We ran LAK on r²SCAN geometries on a Zn atom (bonded to 5 O; 3.20 Å from the defect) at an O vacancy holding one H (charge -1; as H on metal; the missing O was bonded to 2 In and 1 Zn; nearest metals In at 1.8 Å, In at 1.9 Å, Zn at 2.2 Å, Ga at 2.8 Å and Ga at 3.0 Å) in amorphous form of InGaZnO₄ (remark: such values missed their lab check; a learned potential made the glass; the structure isn't a minimum in HSE06; it may ionize in a larger cell; metals trap two of the electrons, and in HSE06 such forms are almost never as stable as charge +1) and found that its ⁶⁷Zn quadrupole coupling constant (C_Q) is 25.5 MHz. When the reaction SiH2Cl2(g) → SiH2Cl* + Cl* (dissociative adsorption; SiH2Cl goes to the P atom and Cl to the Ge atom) at the two atoms of one dimer (bare Ge and bare P) on H-terminated Ge(001)-(2×1) except at the reaction site (2.56 nm² simulation cell) is calculated with HSE06-D3(BJ)//r²SCAN+rVV10 (remark: not checked against measurements), the E_ads before reaction (negative = bound) is -0.57 eV and the reaction energy ΔE, separated reactants → product is -0.50 eV. When Pca2₁ Hf₀.₅Zr₀.₅O₂ with La on 12.5% and Mo on 6.25% of the cation sites (zero pressure, one Hf₁₃Zr₁₃La₄Mo₂O₆₄ SQS) is calculated with r²SCAN+rVV10, the average dynamical charge of La, Born (transverse) is 4.36 e, the average dynamical charge of Hf, Born (transverse) is 5.30 e, the average dynamical charge of Zr, Born (transverse) is 5.36 e, the average dynamical charge of Mo, Born (transverse) is 6.08 e and the average dynamical charge of O, Born (transverse) is -2.63 e. We ran r²SCAN with semicore states on a Ga atom (bonded to 4 O at 1.82 to 1.90 Å) in a-Ga-Zn-O (cation ratio Ga:Zn = 1:1) (defect-free, melt-quenched sample 5) (remark: such values missed their lab check; a learned potential made the glass) and found that its ⁷¹Ga quadrupole coupling constant (C_Q) is 11.5 MHz. We ran LAK on r²SCAN geometries on an O atom (bonded to 1 In and 2 Ga at 1.81 to 2.09 Å) in amorphous 2:3:1 indium-gallium-zinc oxide (defect-free, melt-quenched sample 6) (remark: such values missed their lab check; a learned potential made the glass) and found that its C_Q(¹⁷O) is 4.08 MHz. We ran r²SCAN on a Ga atom (bonded to 4 O; 3.53 Å from the defect) at an O vacancy (charge 0; the missing O was bonded to 2 In and 1 Ga; nearest metals In at 1.4 Å, Ga at 1.8 Å, In at 2.9 Å, In at 3.3 Å and Zn at 3.5 Å) in amorphous In-Ga-Zn oxide (In:Ga:Zn = 3:1:1) (remark: not checked against measurements; a learned potential made the glass; includes a lasting rearrangement of the glass; with the core hole its sign may differ) and found that its initial-state Ga 1s binding energy relative to the average for gallium in the defect-free film is 0.05 eV and its initial-state contribution to the Ga 1s binding energy shift, referenced to the same atom with no defect present is 0.08 eV. We ran r²SCAN molecular dynamics on one impact of a neutral 25 eV Ar atom on partially F-exchanged Cl–Si(100)-(2×1), one Cl per dimer atom before 3.4 exchanges of Cl for F per nm² (normal incidence, aim point 0.1 Å from the highest-lying Si, line–atom distances 0.58 Å (F, 1.5 Å above top) and 0.10 Å (Si, at top), 0 K slab, depth = distance below the highest host atom, negative when above) (remark: one trajectory, not a mean) and found that its E_kin,proj(t = 43.3 fs) is 3.63 eV, its E_kin,proj(t = 63.8 fs) is 0.93 eV, its E_kin,proj(t = 144.5 fs) is 0.50 eV, its E_kin,proj(t = 210.5 fs) is 0.93 eV, its E_kin,proj(t = 240.5 fs) is 0.93 eV and its E_kin,proj(t = 301 fs) is 0.94 eV. We ran DD-PBE0 on HSE06 geometries on a Fe–Mg defect pair (Fe_Ga–Mg_Ga) in wurtzite GaN [No. 186] (charge 0, spin 2, about Cs symmetry, nucleus: Ga with 4 N at 1.91 to 1.98 Å, 3.21 Å from the atom with the most spin, mean of 2 alike) and found that its ∫(ρ↑ − ρ↓) dV over the atom's Voronoi cell is 0.009 electrons. When the hydroxylated (111) surface of bixbyite Y₂O₃ with 3.1 bridging OH groups per nm², following adsorption of 4.1 HCl per nm² (in-plane supercell area: 1.94 nm2) is calculated with r²SCAN+rVV10 (remark: a rebuilt layer, which a real surface needn't reach), the valence band maximum of the slab's upper half relative to vacuum is -6.13 eV and the LUMO level of the upper half of the slab relative to vacuum is -1.90 eV. We ran binary-encounter-Bethe (BEB) theory on Hartree-Fock orbitals with an ωB97M-V threshold on gaseous RhBr(CO) (name: bromo(carbonyl)rhodium) (remark: not checked against measurements) and found that its Maxwellian electron-impact ionization rate coefficient at Te = 2 eV is 5.1e-16 m³/s. When an O atom (bonded to 3 In; to 4 In without the defect; 3.47 Å from the defect) at interstitial H (charge +1; as a hydroxyl; nearest metals In at 2.6 Å, In at 2.7 Å, In at 3.1 Å, In at 3.3 Å and In at 3.4 Å) in amorphous form of In₂O₃ is calculated with r²SCAN (remark: such values missed their lab check; a learned potential made the glass; includes a lasting rearrangement of the glass), the C_Q(¹⁷O) is 3.56 MHz and the EFG tensor asymmetry is 0.35. We ran HSE on a C–Si defect pair (C_O–Si_Al) in corundum (Al₂O₃) (charge +1, spin 1, about C1 symmetry, nucleus: Al with 5 O at 1.83 to 2.03 Å and 1 C at 2.14 Å, 2.14 Å from the atom with the most spin) and found that its ²⁷Al nuclear quadrupole coupling constant (NQCC) is 3.28 MHz, its asymmetry parameter of the electric-field-gradient (EFG) tensor is 0.88, its ∫(ρ↑ − ρ↓) dV over the atom's Voronoi cell is 0.038 electrons, its atomic s spin population ρs (PAW sphere) is 0.004 electrons, its p contribution to the site's PAW-sphere spin magnetisation is 0.011 electrons and its integrated d spin density inside the atomic PAW sphere is 0.008 electrons. When the reaction CCTBA → CO* + C11H10Co2O5* (dissociative adsorption) on adsorbate-free Al(111) (1.10 nm² simulation cell) is calculated with rev-vdW-DF2//r²SCAN+rVV10 (remark: not checked against measurements; a more strongly bound state lies off this path), the E_ads before reaction (negative = bound) is -0.55 eV. We ran HSE on a Mg–Ta defect pair (Mg_Hf–Ta_Hf) in HfZrO₄ [No. 7] (polar orthorhombic phase, Hf and Zr in alternate (001) planes, charge -2, spin 1/2, about C1 symmetry, nucleus: Hf with 7 O at 2.04 to 2.27 Å, 3.8 Å from the atom with the most spin) (remark: hardly checked against measurements for such a metal; the isotropic part lacks core polarization) and found that its ¹⁷⁷Hf HFC principal value Aii (lowest in magnitude) is 1.67 MHz, its ¹⁷⁷Hf principal hyperfine coupling constant (middle by magnitude) is 1.84 MHz and its hafnium-177 hyperfine interaction tensor eigenvalue farthest from zero is 2.78 MHz. When gaseous Zr(N(CH3)2)3(NH2) is calculated with ωB97X-D3(BJ), the μ_tot is 0.41 D. We ran harmonic transition-state theory on RPBE//rev-vdW-DF2 on the reaction Cu(vtms)* → Cu* + vtms* on Cu(111) (vtms: vinyltrimethylsilane, SiC5H12) (remark: DFT didn't follow the whole path) and found that its log₁₀ of the forward rate constant kf (s⁻¹) at 200 °C is 0.9, its log₁₀ of the forward rate constant kf (s⁻¹) at 300 °C is 3.1, its log₁₀ of the forward rate constant kf (s⁻¹) at 400 °C is 4.6 and its log10 of the reverse rate constant in s⁻¹ at 300 °C, per site at unit coverages is 13.1.